{"formula": "bare m-HfO2(001) with adsorbed C2H6", "case": "coverage 0.95 per nm², intact", "xc": "r2SCAN+rVV10", "remark": "the surface is metastable, as it has a lower form", "deformation energy of the substrate [eV]": 0.05, "adsorbate distortion energy [eV]": 0.03, "ΔE_int of the deformed adsorbate and slab [eV]": -0.49, "nonlocal dispersion contribution to the adsorption energy [eV]": -0.21}
{"formula": "SF6 on a suspended single layer of WS2", "case": "coverage 0.72 per nm², intact", "xc": "r2SCAN+rVV10", "deformation energy of the substrate [eV]": 0.00, "adsorbate distortion energy [eV]": 0.00, "ΔE_int of the deformed adsorbate and slab [eV]": -0.22, "nonlocal dispersion contribution to the adsorption energy [eV]": -0.19}
{"formula": "HfCp(NMe2)3 adsorbed on bare InP(110)", "case": "coverage 0.68 per nm², intact", "xc": "r2SCAN+rVV10", "deformation energy of the substrate [eV]": 0.24, "adsorbate distortion energy [eV]": 0.66, "ΔE_int of the deformed adsorbate and slab [eV]": -2.30, "nonlocal dispersion contribution to the adsorption energy [eV]": -0.70}
{"formula": "TaCl5* on bixbyite In2O3(111) fluorinated with 3.4 bridging F per nm²", "case": "coverage 0.56 per nm², intact", "xc": "r2SCAN+rVV10", "remark": "a bond of the surface opens", "deformation energy of the substrate [eV]": 1.96, "adsorbate distortion energy [eV]": 1.66, "ΔE_int of the deformed adsorbate and slab [eV]": -5.89, "nonlocal dispersion contribution to the adsorption energy [eV]": -0.63, "ΔZPE of adsorption [eV]": 0.03, "harmonic wavenumber of the highest-frequency adsorbate mode [1/cm]": 377}